Relaxed structures from a DFT study of Te on P's site at the In core of the 30° Shockley partial in InP (F-43m)

They can include metastable forms and reference structures, such as a clean host or a free molecule. Learned potentials proposed many of the starting structures, and made any amorphous part.

The defect in the dipole's cell (In288P287Te, charge +1), relaxed in r2SCAN:
576
Lattice="22.3452 -20.4671 0.9988 21.172 20.4671 -0.9253 0 0 16.707" pbc="T T T"
P 13.006 9.789 -0.406
In 29.887 10.682 -0.363
In 27.502 7.223 -0.28
P 27.506 9.78 -0.259
In 15.434 10.628 -0.275
P 17.89 6.387 -0.228
P 25.113 6.369 -0.202
In 20.306 7.228 -0.192
P 20.28 9.782 -0.206
In 22.69 10.631 -0.203
P 15.468 13.189 -0.25
P 22.697 13.186 -0.161
In 17.89 14.04 -0.171
In 25.099 14.041 -0.198
P 17.968 16.597 -0.078
P 25.13 16.594 -0.112
In 20.39 17.469 -0.055
In 15.859 0.444 0.033
In 22.935 0.41 0.021
P 13.522 -0.477 0.14
In 27.997 -2.986 0.235
In 13.549 -3.03 0.293
P 30.531 -7.231 0.392
P 32.978 -3.747 0.368
In 11.177 -6.558 0.482
In 32.951 -6.328 0.483
P 11.227 -4.045 0.495
P 8.731 -7.255 0.616
In 6.344 -3 0.741
In 35.423 -2.948 0.847
P 6.395 -0.439 0.874
In 4.061 0.472 0.996
P 42.968 -0.44 1.101
In 40.575 0.421 1.166
P 4.41 3.006 1.247
P 35.64 -0.415 1.28
In 6.861 3.835 1.306
P 6.924 6.391 1.421
In 35.949 3.863 1.52
P 36.023 6.422 1.506
In 31.007 7.375 1.475
P 9.977 -0.635 1.633
In 9.362 7.206 1.618
P 11.892 2.922 1.718
P 33.544 3.081 1.652
P 31.119 9.883 1.717
In 11.796 10.67 1.665
In 14.301 3.827 1.843
P 14.242 6.383 1.763
P 28.712 6.379 1.811
P 16.652 9.785 1.824
In 26.298 10.635 1.833
In 28.815 3.812 1.869
P 21.515 6.375 1.904
In 16.666 7.228 1.851
In 23.921 7.225 1.893
P 23.897 9.78 1.883
In 19.071 10.633 1.881
P 19.091 13.19 1.921
P 26.301 13.188 1.877
In 21.503 14.046 1.937
P 31.262 -0.469 1.979
P 19.18 2.975 1.953
P 26.419 2.966 1.955
In 21.591 3.82 1.968
P 21.567 16.603 2.03
In 23.976 17.471 2.002
P 24.17 -0.444 2.108
In 12.245 0.412 2.144
In 19.345 0.427 2.133
In 26.569 0.408 2.068
In 21.944 -16.619 2.25
P 16.945 -0.426 2.184
P 19.537 -17.485 2.297
P 22.014 -14.061 2.334
In 24.43 -13.21 2.341
In 22 -6.391 2.338
P 21.928 -3.837 2.262
In 17.103 -2.977 2.298
In 24.341 -2.996 2.27
In 33.524 0.609 2.323
In 17.256 -13.189 2.374
P 24.448 -10.651 2.372
P 17.211 -10.635 2.424
In 19.623 -9.789 2.374
In 26.87 -9.809 2.417
P 26.857 -7.25 2.385
P 19.587 -7.235 2.357
In 14.755 -6.397 2.444
P 14.708 -3.843 2.408
P 29.23 -3.846 2.357
In 31.652 -2.97 2.394
In 12.385 -9.811 2.548
In 29.279 -6.403 2.46
In 9.962 -3.097 2.478
P 31.729 -10.686 2.562
P 12.357 -7.265 2.608
P 34.165 -7.222 2.6
In 7.525 -6.425 2.719
In 36.6 -6.409 2.828
P 7.559 -3.877 2.779
In 7.826 0.434 2.804
P 36.665 -3.85 2.919
In 39.111 -3.016 3.018
P 2.977 -0.437 3.103
P 39.384 -0.465 3.238
In 0.589 0.436 3.163
In 36.994 0.355 3.35
P 8.136 2.932 3.378
P 37.115 2.946 3.571
In 35.068 7.36 3.644
In 10.593 3.727 3.745
P 10.585 6.309 3.728
In 32.381 3.707 3.807
Te 32.348 6.532 3.814
In 13.001 7.213 3.834
P 13.006 9.786 3.772
In 29.899 10.668 3.833
In 27.532 7.256 3.914
P 27.509 9.802 3.92
In 15.43 10.634 3.903
P 15.457 13.196 3.931
P 29.983 2.925 3.963
P 15.524 2.97 3.969
In 17.951 3.817 4.026
In 25.211 3.82 4.037
P 17.883 6.373 3.951
P 25.141 6.378 3.977
In 20.299 7.222 3.986
P 20.283 9.78 3.97
In 22.694 10.636 3.975
P 22.712 13.194 4.014
In 17.88 14.039 4.011
In 25.118 14.055 3.98
In 30.101 0.337 4.108
P 22.811 2.97 4.063
P 17.946 16.597 4.115
P 25.19 16.616 4.062
In 20.366 17.463 4.127
P 27.71 -0.473 4.197
P 20.581 -0.435 4.207
In 15.66 0.427 4.236
In 22.974 0.418 4.188
P 23.135 -17.474 4.337
In 25.555 -16.61 4.342
In 20.724 -2.985 4.346
In 18.335 -16.63 4.396
P 25.634 -14.054 4.435
In 20.812 -13.208 4.429
P 23.207 -7.245 4.436
In 18.393 -6.381 4.449
P 25.556 -3.855 4.378
P 18.321 -3.831 4.38
In 27.976 -3.014 4.421
P 13.221 -0.435 4.37
P 18.401 -14.066 4.472
In 28.058 -13.208 4.501
P 20.817 -10.649 4.462
P 28.093 -10.647 4.517
In 16.039 -9.761 4.525
In 23.233 -9.802 4.457
P 15.986 -7.221 4.519
In 25.627 -6.41 4.463
P 32.992 -3.736 4.544
In 13.476 -2.983 4.476
P 13.625 -10.605 4.619
In 30.521 -9.799 4.63
P 30.534 -7.226 4.569
In 11.113 -6.355 4.671
In 32.955 -6.321 4.66
P 11.058 -3.767 4.689
P 8.73 -7.25 4.798
In 6.431 -2.992 4.908
In 35.463 -2.991 5.02
P 6.739 -0.435 4.997
In 4.294 0.431 5.137
In 33.606 0.603 5.138
P 42.888 -0.444 5.293
In 40.5 0.424 5.374
P 4.448 2.984 5.413
P 35.859 -0.491 5.483
In 6.886 3.819 5.464
P 6.936 6.38 5.584
In 35.974 3.878 5.669
P 36.025 6.433 5.773
In 9.366 7.206 5.786
In 11.796 10.672 5.84
P 11.841 2.888 5.925
P 33.595 3.059 5.905
P 14.228 6.36 5.945
P 31.112 9.899 5.935
In 14.273 3.796 6.032
P 28.685 6.378 6.021
In 16.654 7.216 6.026
P 16.648 9.776 5.997
In 26.296 10.629 6.025
P 19.187 2.974 6.126
P 26.408 2.964 6.131
In 21.597 3.82 6.143
In 28.804 3.812 6.051
P 21.519 6.374 6.077
In 23.925 7.223 6.066
P 23.895 9.777 6.06
In 19.068 10.626 6.056
P 19.094 13.184 6.092
P 26.295 13.18 6.061
In 21.506 14.045 6.108
P 31.465 -0.397 6.18
In 30.981 7.397 6.159
P 21.575 16.602 6.194
In 23.983 17.48 6.159
P 16.967 -0.436 6.281
P 24.142 -0.449 6.302
In 19.361 0.425 6.268
In 26.531 0.406 6.275
In 21.931 -16.616 6.431
P 21.924 -3.84 6.45
P 19.52 -17.482 6.477
P 22.009 -14.058 6.513
In 24.423 -13.198 6.52
P 24.449 -10.642 6.548
P 19.585 -7.234 6.543
In 21.998 -6.394 6.522
P 14.709 -3.853 6.536
P 29.257 -3.822 6.531
In 17.103 -2.986 6.456
In 24.336 -2.999 6.453
In 17.26 -13.187 6.594
P 17.212 -10.633 6.611
In 19.624 -9.788 6.558
In 26.873 -9.799 6.597
P 26.867 -7.239 6.562
In 14.76 -6.405 6.608
In 29.291 -6.386 6.638
In 31.681 -2.924 6.572
In 12.103 0.406 6.565
P 31.73 -10.687 6.736
In 12.385 -9.818 6.72
P 12.359 -7.273 6.698
P 34.162 -7.221 6.777
In 7.519 -6.441 6.906
In 9.926 -3.097 6.917
In 36.596 -6.409 7.019
P 7.527 -3.897 6.998
P 36.649 -3.852 7.13
In 39.087 -2.998 7.208
P 3.009 -0.426 7.191
In 7.682 0.45 7.23
In 0.613 0.436 7.28
P 39.315 -0.444 7.463
In 36.925 0.448 7.609
P 8.092 2.967 7.58
P 9.933 -0.625 7.742
P 37.108 3.006 7.762
In 34.77 7.3 7.849
In 10.562 3.746 7.942
P 10.576 6.323 7.907
P 13.006 9.789 7.948
In 32.353 3.886 7.967
P 32.366 6.447 8.017
In 12.996 7.217 8.01
In 29.883 10.687 8.046
P 15.553 2.976 8.142
P 29.993 2.99 8.139
P 17.891 6.387 8.126
In 27.498 7.223 8.131
P 20.28 9.782 8.147
P 27.503 9.78 8.104
In 15.434 10.629 8.079
P 15.468 13.189 8.106
In 30.175 0.436 8.214
P 22.804 2.963 8.244
In 17.966 3.836 8.197
In 25.207 3.811 8.222
P 25.109 6.367 8.166
In 20.307 7.227 8.161
In 22.69 10.63 8.153
P 22.697 13.186 8.192
In 17.89 14.041 8.182
In 25.099 14.041 8.159
P 25.13 16.594 8.241
P 27.781 -0.44 8.344
P 17.967 16.598 8.277
In 20.389 17.469 8.299
P 20.531 -0.435 8.393
In 15.859 0.444 8.388
In 22.934 0.409 8.378
P 23.143 -17.475 8.503
In 25.565 -16.613 8.501
In 20.702 -2.986 8.524
P 13.522 -0.477 8.494
In 18.342 -16.624 8.585
P 25.637 -14.056 8.6
In 20.824 -13.202 8.615
P 20.825 -10.645 8.642
In 23.239 -9.796 8.637
P 23.218 -7.24 8.613
In 18.367 -6.387 8.629
In 25.637 -6.397 8.639
P 18.294 -3.832 8.56
P 25.576 -3.84 8.554
In 13.549 -3.03 8.649
In 27.996 -2.987 8.59
P 18.42 -14.063 8.669
In 28.065 -13.221 8.668
P 28.094 -10.657 8.692
In 15.999 -9.788 8.706
P 15.957 -7.234 8.701
P 30.53 -7.23 8.746
P 32.977 -3.745 8.724
P 13.582 -10.62 8.809
In 30.52 -9.804 8.805
In 11.177 -6.559 8.841
In 32.95 -6.326 8.838
P 11.227 -4.046 8.849
P 8.73 -7.251 8.984
In 6.345 -3 9.093
In 35.418 -2.933 9.203
P 6.396 -0.439 9.226
In 4.062 0.472 9.349
P 42.967 -0.441 9.455
In 40.573 0.42 9.523
P 35.622 -0.398 9.633
P 4.411 3.005 9.601
In 6.862 3.836 9.659
P 6.926 6.391 9.774
In 35.933 3.883 9.871
P 35.977 6.436 9.908
P 9.977 -0.634 9.985
P 33.527 3.124 10.048
In 9.363 7.207 9.971
In 11.796 10.672 10.018
P 11.892 2.922 10.071
P 14.242 6.383 10.116
In 31.134 7.293 10.095
P 31.125 9.838 10.09
In 14.301 3.827 10.197
P 28.753 6.386 10.186
In 16.665 7.228 10.203
P 16.652 9.785 10.177
P 23.896 9.78 10.239
In 19.07 10.633 10.234
In 26.299 10.634 10.2
P 26.3 13.188 10.233
P 31.267 -0.457 10.334
P 19.179 2.973 10.306
P 26.421 2.966 10.312
In 21.589 3.819 10.322
In 28.816 3.823 10.25
P 21.51 6.374 10.26
In 23.914 7.225 10.256
P 19.091 13.19 10.274
In 21.503 14.046 10.29
In 26.572 0.41 10.426
P 21.567 16.603 10.383
In 23.976 17.472 10.355
P 16.944 -0.427 10.538
P 24.173 -0.444 10.463
In 12.245 0.413 10.498
In 19.344 0.425 10.488
In 21.944 -16.62 10.605
P 21.928 -3.838 10.617
In 24.342 -2.995 10.625
P 19.537 -17.486 10.655
P 22.019 -14.062 10.694
In 24.433 -13.209 10.697
P 24.45 -10.65 10.726
In 19.618 -9.791 10.73
P 19.585 -7.237 10.711
P 26.858 -7.248 10.739
In 21.998 -6.392 10.693
P 29.233 -3.841 10.711
In 17.102 -2.979 10.653
In 31.653 -2.958 10.749
In 33.512 0.654 10.686
In 17.211 -13.19 10.753
P 17.207 -10.637 10.781
In 26.871 -9.807 10.771
In 14.754 -6.401 10.803
In 29.281 -6.399 10.815
P 14.708 -3.846 10.762
In 9.962 -3.096 10.832
P 31.729 -10.685 10.915
In 12.37 -9.811 10.928
P 12.356 -7.264 10.964
P 34.165 -7.22 10.954
In 7.521 -6.417 11.082
P 7.557 -3.871 11.135
In 36.599 -6.402 11.181
In 7.826 0.434 11.156
P 36.66 -3.842 11.272
In 39.107 -3.012 11.371
P 2.978 -0.437 11.456
In 0.589 0.435 11.516
P 39.373 -0.462 11.591
In 36.984 0.369 11.703
P 8.137 2.932 11.731
P 37.103 2.957 11.923
In 34.784 7.272 12.014
In 10.594 3.727 12.098
P 10.585 6.31 12.082
P 13.006 9.786 12.126
In 32.376 3.978 12.16
P 32.356 6.508 12.153
In 13.001 7.214 12.187
In 29.916 10.668 12.189
P 15.523 2.97 12.322
P 30.034 2.964 12.318
P 17.879 6.372 12.305
P 25.141 6.378 12.333
In 20.293 7.223 12.34
In 27.541 7.24 12.273
P 20.281 9.78 12.324
P 27.518 9.795 12.274
In 15.43 10.635 12.255
In 22.691 10.637 12.329
P 15.457 13.198 12.281
In 25.117 14.057 12.334
P 22.809 2.968 12.417
In 17.949 3.816 12.38
In 25.208 3.821 12.391
P 22.711 13.195 12.368
In 17.88 14.04 12.364
P 25.189 16.617 12.416
In 22.973 0.416 12.542
In 30.12 0.38 12.46
P 17.946 16.598 12.466
In 20.366 17.463 12.48
P 27.731 -0.455 12.551
P 20.58 -0.439 12.56
In 15.659 0.426 12.59
P 23.136 -17.475 12.691
In 18.324 -16.631 12.749
In 25.556 -16.61 12.695
P 18.318 -3.84 12.734
P 25.564 -3.848 12.732
In 20.72 -2.99 12.7
P 13.22 -0.434 12.723
P 18.396 -14.067 12.825
P 25.638 -14.054 12.788
In 20.806 -13.208 12.782
P 20.817 -10.648 12.816
In 23.233 -9.8 12.81
P 23.209 -7.243 12.789
In 18.381 -6.392 12.803
In 25.63 -6.403 12.816
In 13.476 -2.984 12.829
In 27.983 -2.999 12.774
In 28.061 -13.207 12.855
P 28.095 -10.646 12.871
In 16.006 -9.794 12.879
P 15.977 -7.245 12.872
P 30.535 -7.224 12.922
P 32.992 -3.732 12.896
P 13.605 -10.654 12.975
In 30.522 -9.797 12.983
In 11.111 -6.351 13.025
In 32.955 -6.317 13.013
P 11.057 -3.763 13.043
P 8.729 -7.248 13.152
In 6.428 -2.986 13.262
In 35.459 -2.976 13.373
P 6.739 -0.431 13.35
In 4.293 0.433 13.491
In 33.596 0.645 13.484
P 42.886 -0.444 13.646
In 40.498 0.424 13.724
P 35.842 -0.475 13.835
P 4.448 2.985 13.767
In 6.886 3.819 13.817
P 6.937 6.38 13.938
In 35.958 3.891 14.027
P 35.987 6.442 14.088
In 9.367 7.206 14.14
P 33.57 3.1 14.212
In 31.128 7.303 14.226
In 11.796 10.672 14.193
P 11.84 2.888 14.278
P 14.227 6.36 14.299
P 31.124 9.846 14.266
In 14.272 3.796 14.386
In 28.804 3.83 14.377
P 21.513 6.374 14.43
P 28.749 6.391 14.353
In 16.652 7.216 14.38
In 23.917 7.223 14.412
P 16.647 9.776 14.35
P 23.895 9.778 14.412
In 19.067 10.626 14.409
In 26.298 10.628 14.367
P 19.093 13.184 14.445
P 26.294 13.18 14.413
P 31.472 -0.387 14.533
P 19.186 2.973 14.48
P 26.412 2.967 14.483
In 21.595 3.819 14.496
In 21.505 14.046 14.461
P 21.574 16.603 14.548
In 23.982 17.481 14.513
P 16.966 -0.437 14.634
In 19.36 0.424 14.621
In 26.536 0.411 14.624
P 24.146 -0.447 14.655
P 19.519 -17.484 14.826
In 21.929 -16.616 14.782
P 21.925 -3.839 14.803
In 17.102 -2.987 14.808
In 24.338 -2.998 14.806
P 22.013 -14.059 14.86
In 17.219 -13.186 14.923
In 24.426 -13.198 14.871
P 24.451 -10.641 14.901
In 19.619 -9.79 14.909
In 26.874 -9.797 14.95
P 19.583 -7.236 14.896
P 26.868 -7.236 14.915
In 21.996 -6.394 14.874
P 14.709 -3.855 14.888
P 29.261 -3.817 14.884
In 31.684 -2.914 14.923
In 12.103 0.406 14.918
P 17.209 -10.634 14.962
In 12.371 -9.816 15.048
In 14.759 -6.408 14.957
In 29.293 -6.381 14.99
P 31.731 -10.687 15.089
P 12.359 -7.271 15.05
P 34.163 -7.221 15.129
In 7.516 -6.433 15.254
In 9.925 -3.095 15.271
In 36.597 -6.408 15.37
P 7.525 -3.891 15.351
P 36.651 -3.851 15.477
P 3.009 -0.425 15.544
In 39.089 -2.998 15.56
In 0.613 0.436 15.632
In 7.682 0.451 15.585
P 39.317 -0.445 15.815
P 8.092 2.968 15.934
In 36.926 0.445 15.953
P 9.933 -0.624 16.097
P 37.108 3.003 16.109
In 34.772 7.3 16.174
In 10.562 3.746 16.295
In 32.354 3.883 16.293
P 10.576 6.323 16.261
P 32.366 6.444 16.269
In 12.996 7.217 16.364
P 15.553 2.976 16.495
P 29.993 2.991 16.474
In 30.176 0.437 16.562
P 22.804 2.964 16.597
In 17.965 3.836 16.55
In 25.207 3.813 16.568
P 20.531 -0.434 16.746
P 27.782 -0.439 16.697
P 23.142 -17.475 16.855
In 18.342 -16.624 16.933
In 25.564 -16.612 16.854
P 18.294 -3.832 16.912
P 25.577 -3.84 16.906
In 20.702 -2.985 16.877
P 18.421 -14.063 16.988
P 25.637 -14.056 16.953
In 20.824 -13.202 16.956
In 28.065 -13.221 17.021
P 28.094 -10.657 17.044
P 20.826 -10.645 16.991
In 23.24 -9.796 16.989
P 23.218 -7.239 16.965
In 18.368 -6.386 16.981
In 25.637 -6.396 16.991
P 13.582 -10.62 17.143
In 16 -9.787 17.054
P 15.957 -7.234 17.052
In 30.52 -9.804 17.158
